MgCN2 (space group R-3m) | r²SCAN | mean electron effective mass 0.95 m_e
SnCsAs3O6 (space group R3) | r²SCAN | mean electron effective mass 1.56 m_e
BaKSb (space group P63/mmc) | r2SCAN+rVV10 | mean electron effective mass 0.34 m_e
NbHTe2 (space group R3m) | r2SCAN+rVV10 | mean electron effective mass 0.50 m_e
SnICl (space group Pnma) | r2SCAN+rVV10 | mean electron effective mass 0.51 m_e
CsSb2I5Cl2 (space group Fmm2) | r2SCAN+rVV10 | mean electron effective mass 0.27 m_e
ZnSrGeO4 (space group I-4) | r²SCAN | mean electron effective mass 0.39 m_e
CaHI (space group P4/nmm) | r²SCAN | mean electron effective mass 0.50 m_e
ScLuK2S4 (space group P-3m1) | r²SCAN | mean electron effective mass 1.02 m_e
GaSiS (space group R-3m) | r2SCAN+D4 | mean electron effective mass 0.23 m_e
Ga2OSe2 (space group P-3m1) | r2SCAN+rVV10 | mean electron effective mass 0.18 m_e
Zn3Tl2SeS4 (space group R3m) | r2SCAN+rVV10 | mean electron effective mass 0.78 m_e
MgAsSe2I (space group C2/m) | r2SCAN+rVV10 | mean electron effective mass 0.35 m_e
ZrHfSeS5 (space group Pm) | r2SCAN+rVV10 | mean electron effective mass 0.24 m_e
TaSn2AlO6 (space group P-31c) | r²SCAN | mean electron effective mass 1.17 m_e
VOBr (space group Pmmn) | r2SCAN+rVV10 | mean electron effective mass 3.76 m_e